First-principles data

LDA gives a film, in (001) orientation, of indium metal (ca. 9 Å thick, outermost indium exchanged for gold) (remark: doubtful) an electronic DOS in a window of about ±0.2 eV centered on the Fermi energy of 0.328 states/eV per atom.
PBE gives the (100) surface of NaFeAs (P4/nmm) (9.8 Å film) (remark: doubtful) an electronic DOS in a window of about ±0.2 eV centered on the Fermi energy of 0.966 states/eV per atom.
WC predicts that a film, in (11-20) orientation, of vanadium diboride (~8 Å thick) has an electronic DOS in a window of about ±0.2 eV centered on the Fermi energy of 0.357 states/eV per atom.
PBE gives PtInAl (F-43m) an electronic DOS in a window of about ±0.2 eV centered on the Fermi energy of 0.390 states/eV per atom and an average electron speed at the Fermi level of 10.69 10⁵ m/s.
PBEsol gives AgCuAl3 (P3m1) an electronic DOS in a window of about ±0.2 eV centered on the Fermi energy of 0.301 states/eV per atom.
r2SCAN+rVV10 gives TaNb3 (Fm-3m) an electronic DOS in a window of about ±0.2 eV centered on the Fermi energy of 1.364 states/eV per atom and an average electron speed at the Fermi level of 5.547 10⁵ m/s.
PW91 predicts that the (010) surface of TaWSi4 (Cmmm) (4.0 Å film) has an electronic DOS in a window of about ±0.2 eV centered on the Fermi energy of 1.019 states/eV per atom.
PBEsol gives CoAgAl2 (P4/mmm) an electronic DOS in a window of about ±0.2 eV centered on the Fermi energy of 0.345 states/eV per atom, an average electron speed at the Fermi level of 6.185 10⁵ m/s, a DOS spin polarization near EF of 3.67 % and a max. atomic spin moment ms of 0.524 μB.
PBE+D3 gives the (11-20) surface of SrInAl2Sb (P3m1) (9.0 Å film) (remark: doubtful) an electronic DOS in a window of about ±0.2 eV centered on the Fermi energy of 0.310 states/eV per atom.
PBE gives YInP2 (R-3m) (remark: doubtful) an electronic DOS in a window of about ±0.2 eV centered on the Fermi energy of 0.076 states/eV per atom.
PBEsol gives a film, in (111) orientation, of Zr3Cd (ca. 8 Å thick, outermost cadmium exchanged for magnesium) an electronic DOS in a window of about ±0.2 eV centered on the Fermi energy of 1.633 states/eV per atom.
PBEsol predicts that the (010) surface of TiGeSi (C2/c) (d_slab = 8.4 Å) has an electronic DOS in a window of about ±0.2 eV centered on the Fermi energy of 0.576 states/eV per atom.
PBEsol gives the (10-10) surface of TaSiC2 (P63mc) (5.6 Å film) an electronic DOS in a window of about ±0.2 eV centered on the Fermi energy of 0.414 states/eV per atom.
PBE predicts that Pt3Pd2 (R-3m) has an electronic DOS in a window of about ±0.2 eV centered on the Fermi energy of 1.783 states/eV per atom.
PBE gives the (010) surface of Ta2NbTe6 (Cm) (d_slab = 5.4 Å) an electronic DOS in a window of about ±0.2 eV centered on the Fermi energy of 0.695 states/eV per atom.
PBEsol predicts that a film, in (110) orientation, of NaYAgIn (ca. 8 Å thick, outermost indium exchanged for zinc) has an electronic DOS in a window of about ±0.2 eV centered on the Fermi energy of 0.853 states/eV per atom.
revPBE predicts that the (110) surface of NaCl-type cerium monosulfide (d_slab = 5.9 Å) has an electronic DOS in a window of about ±0.2 eV centered on the Fermi energy of 3.336 states/eV per atom.
r2SCAN+D3(BJ) gives a sheet of PdPtSTe (R3m) (3 layers) an electronic DOS in a window of about ±0.2 eV centered on the Fermi energy of 0.530 states/eV per atom.
PBE gives the (110) surface of B2 nickel monoaluminide (Pm-3m) (d_slab = 6.1 Å) an electronic DOS in a window of about ±0.2 eV centered on the Fermi energy of 0.538 states/eV per atom.
r2SCAN gives the (001) surface of distrontium copper trioxide (Immm) (d_slab = 19.0 Å) (remark: doubtful) an electronic DOS in a window of about ±0.2 eV centered on the Fermi energy of 0.113 states/eV per atom.
PBEsol predicts that the (100) surface of Cu2TlTe2 (I4/mmm) (7.8 Å film) has an electronic DOS in a window of about ±0.2 eV centered on the Fermi energy of 0.515 states/eV per atom.
PBEsol predicts that the (10-10) surface of RuCu (R-3m) (d_slab = 5.3 Å) has an electronic DOS in a window of about ±0.2 eV centered on the Fermi energy of 1.513 states/eV per atom.
PBEsol gives the (110) surface of NbW4 (I4/mmm) (d_slab = 9.0 Å) an electronic DOS in a window of about ±0.2 eV centered on the Fermi energy of 0.699 states/eV per atom.
LDA gives the (010) surface of ZrTiSi2 (P2_1/m) (d_slab = 5.5 Å) an electronic DOS in a window of about ±0.2 eV centered on the Fermi energy of 0.542 states/eV per atom.
PBEsol gives the (010) surface of Th2SiGe (Pmc2_1) (d_slab = 17.6 Å) an electronic DOS in a window of about ±0.2 eV centered on the Fermi energy of 0.796 states/eV per atom.
r2SCAN gives the (001) surface of LaTiGe2 (Cmcm) (d_slab = 6.2 Å) an electronic DOS in a window of about ±0.2 eV centered on the Fermi energy of 1.116 states/eV per atom.
WC predicts that the (10-10) surface of ZrN (P63/mmc) (8.3 Å film) has an electronic DOS in a window of about ±0.2 eV centered on the Fermi energy of 0.364 states/eV per atom.
PBEsol predicts that the (010) surface of Ti2HfCN2 (Immm) (8.8 Å film) has an electronic DOS in a window of about ±0.2 eV centered on the Fermi energy of 0.308 states/eV per atom.
PBE predicts that the (110) surface of NiFe (P4mm) (d_slab = 3.5 Å) has an electronic DOS in a window of about ±0.2 eV centered on the Fermi energy of 1.179 states/eV per atom, a DOS spin polarization near EF of -63.06 % and a max. atomic spin moment ms of 2.933 μB.
PBE predicts that the (10-10) surface of delta′-niobium mononitride (d_slab = 12.9 Å) has an electronic DOS in a window of about ±0.2 eV centered on the Fermi energy of 0.462 states/eV per atom.
optB88-vdW predicts that HfNbS4 (P2/m) has an electronic DOS in a window of about ±0.2 eV centered on the Fermi energy of 0.388 states/eV per atom.
revPBE gives a film, in (111) orientation, of gold (~7 Å thick) an electronic DOS in a window of about ±0.2 eV centered on the Fermi energy of 0.308 states/eV per atom.